DFT results

Tl2PbBe2F8 in R-3m was studied in r2SCAN+rVV10, where its calculated electronic band gap of a single layer equals 5.66 eV, its calculated lowest single-layer direct bandgap equals 5.69 eV and its calculated monolayer band gap with spin-orbit coupling equals 5.23 eV.
Within r2SCAN+rVV10, Zn(HSeO3)2·2H2O in P21/c is found to have a calculated electronic band gap of a single layer of 4.99 eV and a calculated lowest single-layer direct bandgap of 5.04 eV.
AcI2Br in Cmcm was studied in DFT-HSE06, where its calculated electronic band gap of a single layer equals 4.07 eV.
Within DFT-HSE06, HgInSI in P3m1, No. 156 is found to have a calculated electronic band gap of a single layer of 1.99 eV.